An O atom (bonded to 2 In and 1 Ga; 2.92 Å from the defect) at interstitial H (charge +1; as a hydroxyl; nearest metals In at 2.5 Å, In at 2.5 Å, Zn at 2.6 Å, In at 2.7 Å and In at 2.7 Å) in low-density a-InGaZnO₄ model with ρ = 4.75 g·cm⁻³ was studied in LAK on r2SCAN geometries (remark: such values missed their lab check; a learned potential made the glass), where its quadrupole coupling C_Q of ¹⁷O equals 3.91 MHz.
P on Si's site next to interstitial O in beta-Si3N4 in P63/m (charge -1, atom: O with 1 P at 1.49 Å, part of the defect) was studied in DFT (r2SCAN), where its Bader charge of O (ground state) equals -1.52 e.
HfCp(NMe2)3 adsorbed on bare α-MoO3(010) (coverage 0.77 × 10¹⁴ cm⁻², molecular state) was studied in r2SCAN+rVV10 (remark: the gap nearly closes, so it's sensitive to the cell and method), where its deformation energy of the surface equals 0.55 eV, its deformation energy of the adsorbate equals 1.81 eV, its interaction energy of the deformed adsorbate and surface equals -3.77 eV and its nonlocal dispersion term of the adsorption energy equals -0.77 eV.
AlBr₂Cl* on Al/Sc-terminated Al₃Sc(111) was studied in detailed balance with unit sticking on r2SCAN+rVV10//rev-vdW-DF2 (remark: the same calculation in rev-vdW-DF2 missed its lab check on binding energies), where its log10 of the desorption rate constant in s⁻¹ (200 °C) equals -4.5, its log10 of the desorption rate constant in s⁻¹ (300 °C) equals -0.9 and its log10 of the desorption rate constant in s⁻¹ (400 °C) equals 1.6.
Within ωB97M-V//ωB97X-D3(BJ), gas-phase fragmentation of the SbO₂Cl⁻ anion to SbOCl⁻ and atomic oxygen (remark: not checked against measurements; unsure, as CCSD(T) disagrees) is found to have a dissociation energy at 0 K of 3.58 eV.
The reaction Mo(cht)(CO)2* + H2 → MoH(CO)2(cht·H)* on amorphous Al2O3 with 7.2 OH per nm², carrying the product of Mo(cht)(CO)3 → Mo(cht)(CO)2* + CO (1.11 nm² slab cell, gas phase at 10 Pa) was studied in transition-state theory on optB88-vdW//r2SCAN+rVV10 (remark: not checked against measurements; a higher saddle may lie on the way; one patch of a glass that a learned potential made; the slab has a lower form; with estimated vibrations), where its log10 of the rate constant of the reaction from the adsorbed state in s⁻¹ (250 °C) equals 1.0.
Yttrium substituting for aluminum (YAl) in Al₇BN₈ in Cm (ordered alloy, Wyckoff position 4b, coordinated by 4 N at an average distance of 1.90 Å) was studied in r2SCAN with HSE06 band edges (remark: the carriers may be the host's own; a charge may not be stable; a further charge may be stable), where its lowest stable charge equals -2 e.
Glide on (111) with slip vector 1/2[11̄0] in silicon in Fd3̄m (shuffle-type slip, 10×10²⁰ e⁻/cm³ of free carriers) was studied in LDA on r2SCAN geometries (remark: not checked against measurements), where its unstable stacking fault energy (also relaxed sideways) equals 1253 mJ/m².
Within one-shot HSE06 on r2SCAN+rVV10 orbitals and geometries, a free-standing (001) film of 8 cation layers cut from polar orthorhombic (Pca21) HfO2 (polar axis c, with 1 × (OH⁻ added on the positive face and H⁺ added on the negative face) per 26 Å² cell) (remark: not checked against measurements; rough, as the bare film leaves this phase) is found to have an energy change from the bare film (per pair of charges put on the faces, taking up H2O, negative if favorable) of -0.072 eV.
wurtzite Al0.83Sc0.17N with In on 8.33% of the cation sites (stress-free, one quasi-random Al36Sc8In4N48 cell) was studied in DFT-PBEsol (remark: the same calculation in r2SCAN+rVV10 missed its lab check), where its optical permittivity perpendicular to c equals 5.19 and its optical permittivity along c equals 5.47.
Within DFT (LDA), an AbA BcB CaC AbA homostructure of 4 WSe₂ monolayers (stacking sequence read from the bottom up, capital letters denote anions) (remark: not checked against measurements) is found to have a lattice constant (fixed at the lone layer's) of 3.252 Å, an electrostatic potential step (vacuum above minus below) of -198.3 mV and an out-of-plane 2D polarization (positive upward) of -1.756 pC/m.
Within r2SCAN+rVV10, rock-salt Al₀.₆₇Sc₀.₃₃N doped with 4.17 at.% Y (cation basis) (σ = 0, single SQS configuration, Al₃₀Sc₁₆Y₂N₄₈) is found to have an effective coordination number of Al of 5.8, a mean bond length of Al of 2.082 Å, an effective coordination number of Sc of 5.9, a mean bond length of Sc of 2.172 Å, an effective coordination number of Y of 5.9 and a mean bond length of Y of 2.237 Å.
Within PBE0-D3(BJ)//ωB97X-D3(BJ), the gas-phase dissociative ionization e⁻ + C5Me5H → C10H15 (SMILES [CH2]C1=C(C)C(C)C(C)=C1C) + H⁺ + 2 e⁻ (parent molecule: pentamethylcyclopentadiene) is found to have a thermochemical threshold energy at 0 K of 17.09 eV.
Within r2SCAN+rVV10, polar orthorhombic (Pca21) HfO₂ with La on 6.25% of the cation sites and compensating vacancies on 1.56% of the O sites ((001) film, -3% epitaxial strain, one Hf₃₀La₂O₆₃ SQS supercell) is found to have a mean Born effective charge of La of 4.34 e, a mean Born effective charge of Hf of 5.18 e and a mean Born effective charge of O of -2.61 e.
Within DFT (r2SCAN), hexagonal GaN (P63mc) with Zn substituting for 6.25% of the Ga atoms (2.7×10²¹ cm⁻³) (neutral dopants arranged periodically, cell fixed to the undoped r2SCAN cell) (remark: not checked against measurements) is found to have a mean linear lattice strain if the cell were freed of 0.087 %, a lattice strain along c if the cell were freed of 0.281 %, a lattice strain perpendicular to c if the cell were freed of -0.010 %, a linear lattice strain per dopant density of 0.32 Å³ and a theoretical change in the band gap from the dopants' lattice strain alone of -0.027 eV.
Within ωB97M-V/SMD//B3LYP-D4, H₂PO₄⁻-mediated cleavage of the Si-O bond of Si(OH)₃-OH in water (1 M etchant, 3 more waters treated explicitly, associative channel, distinct from the lowest-lying path found) (remark: this method missed its lab check) is found to have a Gibbs energy barrier at 25 °C (largest rise from the reactants or any minimum reached first) of 59.4 kJ/mol.
Within DFT (r2SCAN), a free-standing 0.57 nm diameter [110] nanowire of RhAl in Pm-3m (8 atoms per repeat, as Al4Rh4) (remark: not checked against measurements) is found to have an excess energy over the bulk crystal (0 K) of 1.587 eV/atom and an excess energy per nominal surface area (0 K) of 2.72 J/m².
A surface Si atom (bonded to O and 2 Ge, and to O of the adsorbate; 1.2 Å below the adsorbate-free surface's top heavy atom) beside reacted O3 (split into 3 × O (on Si)) on (100) surface of Si₀.₅Ge₀.₅ with each dimer capped by OH at silicon and H at germanium, the groups alternating sides along the row (surface coverage 0.82 nm⁻²) was studied in PBEsol ΔSCF on r2SCAN+rVV10 geometries (remark: one random arrangement of the alloy; other products may be lower), where its core-level Si 2p3/2 binding energy (from the vacuum level of the adsorbate-free surface, calibrated to one measured line) equals 105.28 eV and its core-level Si 2p3/2 binding-energy shift (relative to the substrate's own line) equals 1.52 eV.
Within rev-vdW-DF2, CH₂CC* dissociation to CHCC* + H* at the (211) surface of rhodium (remark: this method missed its lab check) is found to have an activation barrier from the adsorbed reactant of 0.96 eV.
Ru-capped fcc Rh(100) (thin cap, melt-quenched) (layer coverage 28 nm⁻², mean over 2 configurations, surface supercell area 116 Å²) was studied in DFT (r2SCAN) (remark: not checked against measurements; a learned potential made the layer; so thin a layer can crystallize, which makes the result depend on the cell), where its fraction of reflected electrons that keep their in-plane wavevector equals 0.79 and its fraction of electrons reflected into another band equals 0.24.
Within r2SCAN+rVV10//rev-vdW-DF2, Al(CH3)3 adsorbed on Al-terminated θ-CuAl2(001) precovered with 1.6 acac per nm² (1.83 nm² cell, acac: acetylacetonate) (remark: the same calculation in rev-vdW-DF2 missed its lab check on clean surfaces; the surface itself rearranges; the clean surface's cell may differ in width; it binds differently on the clean surface) is found to have a change in adsorption energy from the clean surface (positive if weaker) of 0.01 eV.
The reaction [C2H5O]* + MoO2Cl2 → Cl* + [C2H5O]MoO2Cl at a full inhibitor layer of ethanol (bound by EtOH → C2H5O* + ½ H2; 6.7 per nm²) on clean (100)-oriented TiN surface (1.78 nm² slab cell, gas phase at 10 Pa) was studied in transition-state theory on r2SCAN+rVV10 (remark: not checked against measurements; its electronic state is in doubt; the adsorbed precursor is ionized, so this holds only at about one per cell; with estimated vibrations), where its log10 of the net rate per site in s⁻¹, ignoring competing reactions (250 °C) equals -9.5, its log10 of the net rate per site in s⁻¹, ignoring competing reactions (400 °C) equals -7.9 and its log10 of the net rate per site in s⁻¹, ignoring competing reactions (550 °C) equals -6.8.
the gas-phase dissociative ionization e⁻ + Mg(iPr-amd)2 → Mg(iPr-amd)⁺ + iPr-amd + 2 e⁻ (iPr-amd: N,N'-diisopropylacetamidinato) was studied in PBE0-D3(BJ)//ωB97X-D3(BJ) (remark: not checked against measurements), where its thermochemical threshold energy at 0 K equals 10.15 eV.
a (110) superlattice of perovskite SrTiO3 and CaZrO3 (1 and 1 cation planes in turn, stress-free, space group Ccc2, pseudocubic axes a ≤ b, single domain at 0 K and fixed strain) was studied in DFT-PBEsol (remark: the same calculation in r2SCAN+rVV10 missed its lab check; the cell is polar, so this may be a frozen ferroelectric's response; omits the quantum motion that keeps real SrTiO3 non-polar), where its mean static permittivity equals 42.6, its static permittivity normal to the layers equals 54.7, its static permittivity along a equals 51.6, its static permittivity along b equals 51.6 and its static permittivity along c equals 24.7.